DFT results

AsC2Hf4Te (11-20) (#187) (8.6-Å-thick slab) was studied in PBEsol, where its density of states within about 0.2 eV of the Fermi level equals 0.445 states/eV per atom.

4H-silver (10-11) (6.6-Å-thick slab) was studied in SCC-DFTB (tight binding), where its density of states within about 0.2 eV of the Fermi level equals 0.351 states/eV per atom.

Co4Ir2Pt (100) (#44) (5.2-Å-thick slab) was studied in PBEsol, where its density of states within about 0.2 eV of the Fermi level equals 1.421 states/eV per atom, its spin polarisation near the Fermi level equals -20.81 % and its largest spin moment on one atom equals 1.925 μB.

Within HSE06, CoNi3Pt2 (010) (#8) (3.9-Å-thick slab) is found to have a density of states within about 0.2 eV of the Fermi level of 0.264 states/eV per atom, a spin polarisation near the Fermi level of -15.72 % and a largest spin moment on one atom of 2.415 μB.

The (100) surface of Zr2IrPtSi2 (Pmn21) (5.8 Å film) was studied in r²SCAN+rVV10+SOC, where its density of states within about 0.2 eV of the Fermi level equals 0.752 states/eV per atom.

Within PBEsol, a (001) film of CaInF6 (about 13 Å thick, with Br for the outermost F) is found to have a density of states within about 0.2 eV of the Fermi level of 1.954 states/eV per atom.

Within r²SCAN+rVV10, the (100) surface of Cu2ZnO3 (Pmmn) (5.9 Å film) is found to have a density of states within about 0.2 eV of the Fermi level of 0.757 states/eV per atom.

In4Bi (C2/m) was studied in WC, where its density of states within about 0.2 eV of the Fermi level equals 0.461 states/eV per atom.

Within PBEsol, the (010) surface of Ba5ZnIn2 (Pbam) (7.1 Å film) is found to have a density of states within about 0.2 eV of the Fermi level of 0.870 states/eV per atom.

Co5Fe (10-10) (#189) (14.8-Å-thick slab) was studied in r²SCAN, where its density of states within about 0.2 eV of the Fermi level equals 0.931 states/eV per atom, its spin polarisation near the Fermi level equals -72.07 % and its largest spin moment on one atom equals 2.747 μB.

CNTaTi (11-20) (#160) (7.7-Å-thick slab) was studied in PBEsol (remark: doubtful), where its density of states within about 0.2 eV of the Fermi level equals 0.426 states/eV per atom.

A (0001) film of Mn2Ga2Si (about 10 Å thick (on the ordered crystal's own axes), with Al for the outermost Ga) was studied in vdW-DF-cx, where its density of states within about 0.2 eV of the Fermi level equals 0.605 states/eV per atom, its spin polarisation near the Fermi level equals 29.55 % and its largest spin moment on one atom equals 2.730 μB.

FeLa (#166) was studied in HSEsol, where its density of states within about 0.2 eV of the Fermi level equals 0.764 states/eV per atom and its spin polarisation near the Fermi level equals -16.89 %.

The (110) surface of SrSc4Ni5 (P4/mmm) (6.8 Å film) was studied in WC, where its density of states within about 0.2 eV of the Fermi level equals 0.635 states/eV per atom.

The (100) surface of Ru5Ir4 (I4/mmm) (16.1 Å film) was studied in PBEsol, where its density of states within about 0.2 eV of the Fermi level equals 1.109 states/eV per atom.

Within PBEsol, C3TaVW (11-20) (#156) (4.6-Å-thick slab) is found to have a density of states within about 0.2 eV of the Fermi level of 0.617 states/eV per atom.

The (001) surface of MgRuO4 (P2/c) (5.0 Å film) was studied in PBEsol, where its density of states within about 0.2 eV of the Fermi level equals 0.621 states/eV per atom.

AuGaMg6 (100) (#139) (4.9-Å-thick slab) was studied in PBEsol (remark: doubtful), where its density of states within about 0.2 eV of the Fermi level equals 0.416 states/eV per atom.

Within r²SCAN-L, the (10-11) surface of Sc4Ir2Pt (R-3m) (7.7 Å film) is found to have a density of states within about 0.2 eV of the Fermi level of 0.787 states/eV per atom.

Within r²SCAN, C2CoPu (#38) is found to have a density of states within about 0.2 eV of the Fermi level of 0.590 states/eV per atom, a mean Fermi velocity of 1.429 10⁵ m/s, a spin polarisation near the Fermi level of 65.90 % and a largest spin moment on one atom of 4.784 μB.

The (0001) surface of Ag3ZnIn3 (P63/mmc) (6.7 Å film) was studied in HISS, where its density of states within about 0.2 eV of the Fermi level equals 0.494 states/eV per atom.

CSi3Sn2 (010) (#8) (7.7-Å-thick slab) was studied in r²SCAN+SOC, where its density of states within about 0.2 eV of the Fermi level equals 0.450 states/eV per atom.

GaPd2RhSc4 (10-10) (#166) (6.7-Å-thick slab) was studied in PBEsol, where its density of states within about 0.2 eV of the Fermi level equals 0.781 states/eV per atom.

BPt2 (10-11) (#194) (9.8-Å-thick slab) was studied in HSE06, where its density of states within about 0.2 eV of the Fermi level equals 0.246 states/eV per atom.